{"formula": "GaBAs2", "sg": "R3m", "xc": "CHGNet 0.3.0 (machine-learned potential)", "remark": "doubtful: it relaxed to a cell whose proportions differ from the given one's by over 8%", "lowest zone-center optical phonon frequency (negative if imaginary) [cm⁻¹]": 31.16}
{"formula": "ordered Sn0.25Si0.75", "sg": "Fmm2, No. 42", "case": "+5.4% shear strain between [100] and [001]", "xc": "DFT (LDA)", "lowest zone-center optical phonon frequency (negative if imaginary) [cm⁻¹]": 98.07}
{"formula": "ordered Ge0.25Si0.75", "sg": "P3m1, No. 156", "case": "+2% biaxial strain in the (10-10) plane", "xc": "SevenNet-0 (machine-learned potential)", "lowest zone-center optical phonon frequency (negative if imaginary) [cm⁻¹]": 115.7}
{"formula": "LiCAF", "sg": "P312, No. 149", "xc": "PET-MAD-S 1.6 (machine-learned potential)", "lowest zone-center optical phonon frequency (negative if imaginary) [cm⁻¹]": 134.3}
{"formula": "w-boron nitride", "sg": "P63mc, No. 186", "case": "+2% biaxial strain in the (10-10) plane, other dimensions held", "xc": "PET-OMat-S (machine-learned potential)", "lowest zone-center optical phonon frequency (negative if imaginary) [cm⁻¹]": 452.8}
{"formula": "TiScN2", "sg": "P4/mmm, No. 123", "xc": "DFT (LDA)", "lowest zone-center optical phonon frequency (negative if imaginary) [cm⁻¹]": 291.2}
{"formula": "Sr2TiSnO6", "sg": "I4/m", "xc": "DFT-PBE", "lowest zone-center optical phonon frequency (negative if imaginary) [cm⁻¹]": -46.75, "ε∞ (isotropic average)": 5.001, "isotropically averaged refractive index n(λ → ∞)": 2.236, "optical birefringence (extraordinary minus ordinary)": 0.017}
{"formula": "MgZnAl4O8", "sg": "F-43m", "xc": "DFT-PBE", "lowest zone-center optical phonon frequency (negative if imaginary) [cm⁻¹]": 197.8, "ε∞ (isotropic average)": 3.263}
{"formula": "HgNa3", "sg": "Fm-3m, No. 225", "xc": "DFT (LDA)", "lowest zone-center optical phonon frequency (negative if imaginary) [cm⁻¹]": 94.64}
{"formula": "NbP", "sg": "I41md", "xc": "DFT-PBE", "lowest zone-center optical phonon frequency (negative if imaginary) [cm⁻¹]": 181.1}
{"formula": "rock-salt AgCl", "sg": "Fm-3m", "case": "+0.8% biaxial strain in the (111) plane", "xc": "PBE+D3(BJ)", "lowest zone-center optical phonon frequency (negative if imaginary) [cm⁻¹]": 111.9}
{"formula": "Sr2HfRuO6", "sg": "P4/mmm", "xc": "SevenNet-l3i5 (machine-learned potential)", "lowest zone-center optical phonon frequency (negative if imaginary) [cm⁻¹]": -122.3}
{"formula": "2H-CuInO2", "sg": "P63/mmc", "case": "-1.6% biaxial strain in the (11-20) plane", "xc": "DFT-PBE", "lowest zone-center optical phonon frequency (negative if imaginary) [cm⁻¹]": 29.28}
{"formula": "ordered Cd0.5Zn0.5Te", "sg": "R3m, No. 160", "case": "-1% biaxial strain in the (0001) plane", "xc": "DFT-PBE", "lowest zone-center optical phonon frequency (negative if imaginary) [cm⁻¹]": 34.28}
{"formula": "ordered W0.5Mo0.5Co3", "sg": "P-6m2, No. 187", "xc": "SevenNet-0 (machine-learned potential)", "lowest zone-center optical phonon frequency (negative if imaginary) [cm⁻¹]": 87.44}
{"formula": "ordered Ga0.75Al0.25As", "sg": "P3m1, No. 156", "case": "+3.6% uniaxial strain along [0001], other dimensions held", "xc": "DFT-PBEsol", "lowest zone-center optical phonon frequency (negative if imaginary) [cm⁻¹]": 48.94}